Calculated properties

formula & space group & case & method & remark & calculated energy gap [eV] & observed \\
\hline
Cd$_3$BeS$_4$ & Pmn2$_1$ & - & HSE06 with spin-orbit coupling & - & 2.74 & - \\
Ag$_2$AlBS$_4$ & I-4 & - & DD-RSH-CAM with spin-orbit coupling & - & 3.69 & - \\
SiS & Cmc2$_1$ & - & r2SCAN+rVV10 & - & 0.33 & - \\
β-K2SO4-type Ba$_2$SiO$_4$ & - & - & r2SCAN & - & 5.40 & - \\
BiP5 & P21 & - & r2SCAN & - & 0.00 & - \\
As$_2$TeSe$_2$ & R3m & - & HSE06 & - & 0.86 & As2TeSe2 (amorphous): optical gap 1.01 eV (optical absorption edge) \\
ThSn$_2$ & Cmcm & - & r2SCAN+rVV10 & - & 0.00 & - \\
PrHfF7 & P21 & - & HSE06 & 4f levels left out & 9.14 & - \\
Pb2Sb2Te5 & P-3m1 & start: HSE06 & GW (G0W0 from HSE06) & - & 0.56 & - \\
beta-BaZr(PO$_4$)$_2$ & - & - & HSE06 & - & 5.68 & - \\
CaGa$_2$S$_4$ & P2$_1$/c & - & HSE06 & - & 3.54 & CaGa2S4 (orthorhombic, Fddd): band gap 4.2 eV \\
Sc2GeTe4 & C2/m & - & HSEsol & - & 1.25 & - \\